formula, case, functional, remark, isotropic part of the ⁴⁷Ti hyperfine tensor [MHz], ⁴⁷Ti anisotropic hyperfine coupling b (A∥ = a + 2b) [MHz]
rutile titanium dioxide, "point defect Os_Ti, charge +2, spin 1, about C2h symmetry, nucleus: Ti with 6 O at 1.84 to 2.09 Å, 3.05 Å from the atom with the most spin, mean of 2 alike", DFT-HSE06, hardly checked against measurements for such a metal, -5.73, -0.68